Task: estimate the HSE06+D3(BJ) result for a nanosheet of AgSeO3 (P21/m) (1 layer).
Answer: calculated band gap 0.00 eV

Task: estimate the HSE06 result for the (11-20) face of NaAgCdSe2 (P3m1) (6.5 Å film).
Answer: calculated smallest direct gap 2.485 eV

Q: What does LDA give for Pb2Ti4O9ClF (Cm) (remark: doubtful)?
A: The mean electron effective mass is 1.77 electron masses.

Q: What does r2SCAN+rVV10 give for the (100) face of Mg4PdAl (I422) (6.7 Å film) (remark: doubtful: it includes the strain energy of another functional's geometry)?
A: The surface energy is 1.09 J/m².

Q: What does HSE06 give for PdRhRu12 (P2/m)?
A: The density of states within about 0.4 eV of the Fermi level is 0.847 states/eV per atom and the energy of mixing from PdRu6 and RhRu6 in the R-3m structure is 8.469 meV/atom.

Task: estimate the MACE-MPA-0 (machine-learned potential) result for Y3MnAl3Ge2 (P-62m).
Answer: volume 19.9 Å³ per atom

Task: estimate the PBEsol result for Cr-site W in L12 CrPd3 (Pm-3m) (1 in 8).
Answer: lattice constant a 3.851 Å, mean distance from the doped site to its 12 nearest neighbours 2.703 Å and change in volume per atom 0.482 %

Q: What does HSE06 give for the (010) surface of InBNP (Cm) (4.5 Å film)?
A: The calculated smallest direct gap is 1.108 eV.

Task: estimate the HSE06@PBE result for the (010) face of Ga6PAs5 (Cm) (6.0 Å film).
Answer: calculated band gap 0.92 eV

Task: estimate the r2SCAN result for Si-site Bi (site 2 of 2) in Co6Hf2ZrSi6 (Fmmm) (1 in 18).
Answer: density of states within about 0.4 eV of the Fermi level 0.521 states/eV per atom

Task: estimate the GW (G0W0@r2SCAN) result for the (001) face of CsBH4 (F-43m) (10.8 Å film) (remark: doubtful).
Answer: calculated band gap 8.91 eV

Task: estimate the r2SCAN result for a neutral Tl vacancy in Rb2KTlI4 (P2/m) (32-atom cell).
Answer: calculated widest gap near the Fermi level 3.914 eV and calculated gap between filled and empty levels 0.000 eV

Q: What does PBEsol give for Nb-site Sr in beta-Nb2C (1 in 18)?
A: The substitution energy is 4.73 eV.

Q: What does vdW-DF2 give for the (010) face of BaCu2Al (Pmmn) (6.9 Å film) (remark: doubtful)?
A: The density of states within about 0.2 eV of the Fermi level is 0.772 states/eV per atom.

Task: estimate the r2SCAN result for the (11-20) surface of RuRhCoAl (P3m1) (4.1 Å film).
Answer: surface energy 2.33 J/m²

Task: estimate the PBEsol result for Ba4Sr3MgSi4 (Pm).
Answer: volume 32.6 Å³ per atom